Within RPBE//rev-vdW-DF2, VCl5 (vanadium pentachloride) (space group P-1) (remark: not checked against measurements; has imaginary modes) is found to have a ΔHf(298 K) from V(s) and Cl2(g, 1 bar), harmonic approximation of -0.879 eV atom⁻¹.
Within r²SCAN+rVV10, Pt-substitutional Os in freestanding ML 1T-PtSe2 is found to have a favoured charge state q for EF in the middle of the gap of 0.00 e.
An unsupported (101) film with a thickness of 1.19 nm, made of WSi2 (tungsten disilicide) (space group I4/mmm) (slab of 12 atomic planes cleaved to leave Si 0.99 Å above the underlying W plane on each face, conduction along [1-1-1] at 300 K) was studied in PBEsol + non-self-consistent spin-orbit coupling on rescaled r²SCAN geometries (remark: not checked against measurements), where its ballistic conductance divided by width (Gb/W) equals 6.26 G₀/nm, its area-specific ballistic conductance G_bal/A equals 0.409 ×10¹⁵ S/m², its conductance per unit cross section relative to bulk in the ballistic limit equals 2.50 and its σ/σ_bulk (same constant τ) equals 1.12.
The reaction GeH2(g) + H* → GeH3* (insertion in a surface bond) at a surface Ge atom on H-covered Ge(111) (1.25 nm² slab cell) was studied in r²SCAN+rVV10, where its zero-point vibrational contribution to the activation energy out of the adsorbed precursor state equals -0.02 eV, its difference in zero-point energy between the transition state and the separated reactants equals 0.05 eV, its ΔE_ZPE of adsorption, prior to reaction equals 0.07 eV and its zero-point energy correction to the reaction energy from the separated reactants to the product equals 0.14 eV.
A Cl atom (in Cl3Mo; bonded to Mo, and to Mo of the surface) of the adsorbed product of the step MoCl4* → MoCl3* + Cl* (earlier: MoCl5 dissociates at its bond to Cl) on bare Mo(110) surface (θ = 0.89 nm⁻²) was studied in PBEsol ΔSCF on r²SCAN+rVV10 geometries (remark: its lab check passed, but had no case like this; the product may have lower forms), where its Cl 2p3/2 core-level binding energy relative to EF (calibrated against one experimental peak) equals 198.70 eV.
polar orthorhombic (Pca21) HfO2 ((011) thin film under +3% epitaxial strain, equal biaxial, single-domain, Cartesian 1 along the longest lattice vector, 3 along +P with fluorite as the zero of polarization) was studied in LDA (remark: not checked against measurements), where its stiffness tensor element c44 equals 90 GPa, its stiffness tensor element c55 equals 73 GPa and its stiffness tensor element c66 equals 122 GPa.
Within scalar-relativistic ωB97M-V, a single gas-phase pair of neutral Ne and Bi atoms (head-on impact, CM-frame energies, lowest electronic state obtained) (remark: not checked against measurements; lacks spin-orbit coupling, which matters here) is found to have a minimum internuclear distance at a collision energy of 1 eV of 2.339 Å, a minimum internuclear distance at a collision energy of 3 eV of 1.953 Å, a minimum internuclear distance at a collision energy of 10 eV of 1.573 Å, a minimum internuclear distance at a collision energy of 30 eV of 1.299 Å and a minimum internuclear distance at a collision energy of 100 eV of 1.025 Å.
A Ge–N defect pair (Ge_Si–N_Si) in diamond cubic silicon (space group Fd-3m) (charge 0, C3v symmetry, local vibrational mode: the only one, 2-fold degenerate) was studied in RPBE at r²SCAN's lattice, where its harmonic wavenumber for a supercell of 64 lattice sites with single-k-point sampling equals 620 1/cm.
An O atom (bonded to 1 In and 2 Zn at 1.89 to 2.05 Å) in non-crystalline InGaZnO4 (defect-free, melt-quenched sample 1) was studied in LAK on r²SCAN geometries (remark: such values missed their lab check; a learned potential made the glass; the sign means little, as η is near 1), where its electric quadrupole coupling constant C_Q of the O-17 nucleus equals -4.92 MHz.
Within r²SCAN ΔSCF on r²SCAN+rVV10 geometries, a C atom (bonded to 2 H and 2 C; one of 2 alike) of intact adsorbed BuSH on bare NiAl(110) (coverage 1.08 per nm²) (remark: not checked against measurements; the hole is probably overscreened in this small cell) is found to have a core-level C 1s binding-energy shift (relative to C bonded to 2 H and 2 C in gaseous BuSH, 1.52 and 1.53 Å from its heavy neighbours, after adding the adsorbate-free surface's work function) of -0.74 eV and a final-state (screening) part of the C 1s shift (relative to C bonded to 2 H and 2 C in gaseous BuSH, 1.52 and 1.53 Å from its heavy neighbours, after adding the adsorbate-free surface's work function) of -1.57 eV.
Within rev-vdW-DF2 on r²SCAN+rVV10 geometries, the reaction Si-O + NH3 → Si-NH2 + H-O of one molecule with one Si-O bond in a-SiOCN containing 11 at.% H (Si40O40N18C10H14 cell) (at one Si–O–Si bridge of 134° chosen for a low-energy transition state and product, scissile bond 1.65 Å, 2 O and 2 N around the attacked Si, 2 Si around the leaving O) (remark: barely checked against measurements; the glass is a bond-switching model; probably about 0.2 eV too low, to judge by coupled cluster on molecules) is found to have an energy of the transition state with respect to the separated reactants (free molecule and glass) of 0.17 eV and an activation barrier ΔE‡ referenced to the molecule's most stable precursor state at the bond of 0.80 eV.
Within ωB97X-D3(BJ), the transition state of the gas-phase reaction HfCp2Cl2 + SiH3OH → Hf(OSiH3)CpCl2 + CpH (singlet path; second reactant: a molecular model of a lone silanol, in its smallest model; surface modeled: silica) is found to have an imaginary frequency magnitude of 1186 1/cm and a Hirshfeld group charge Q of the atoms originating from the first reactant of 0.09 e.
Randomly placed Al atoms on Y sites in Al2Y (space group Fd-3m) (5.9 per 100 lattice sites, or 18% of the Y sites, atoms at rest, averaged over directions) was studied in PBEsol + Kubo-Greenwood (remark: not checked against measurements), where its electrical resistivity in the T → 0 limit equals 91.6 micro-ohm cm and its residual resistivity per unit defect concentration equals 16 μΩ cm per % of sites.
Within rev-vdW-DF2, CH3_ad on N-term. ε-TaN(10-11) is found to have a change in zero-point vibrational energy (ZPVE) upon adsorption of 0.11 eV, a net charge of the adsorbed species by Bader analysis of -0.50 e, an adsorption-induced work function shift Δφ for a surface area of 1.12 nm² per adsorbate of 0.12 eV and a largest harmonic frequency of the adsorbed species of 2992 1/cm.
the reaction Pt(MeCp)(CH2)(CH3)2* → Pt(MeCp)(CH3)2* + CH2* on Si-terminated PtSi(011) (axes b < a < c) was studied in harmonic transition-state theory on rev-vdW-DF2 (remark: this method missed its lab check on barriers; the barrier may be far too high, as the path may not begin at the reactant's lowest pose), where its lg(k_fwd/s⁻¹) at 200 °C equals 0.1, its lg(k_fwd/s⁻¹) at 300 °C equals 2.5, its lg(k_fwd/s⁻¹) at 400 °C equals 4.2 and its log10 of the reverse rate constant in s⁻¹ at 300 °C, per site at unit coverages equals 0.4.
Interstitial C in 3C-SiC (space group F-43m) (3C polytype, charge +1, spin 1/2, about D2 symmetry, nucleus: Si with 4 C at 1.83 to 1.87 Å, 1.83 Å from the atom with the most spin, mean of 4 alike) was studied in PBEsol on HSE06 geometries, where its net spin within the atom's Voronoi cell equals 0.033 electrons.